LaPd [Cmcm] by hybrid DFT (HSE06) => density of states within about 0.2 eV of the Fermi energy 0.596 states/eV per atom, average band velocity magnitude at EF 5.703 10⁵ m/s
RbNa4AuP2 [R-3m] by DFT-PBEsol => bulk modulus B0 21 GPa
CdMnTe2 [Pmm2], on the lattice of CdZnTe2 by hybrid DFT (HSE06) => largest local spin magnetic moment μ_spin 4.645 μB
Pb5SiC2 [R3m] by hybrid DFT (HSE06) => ΔEf 1.00 eV atom⁻¹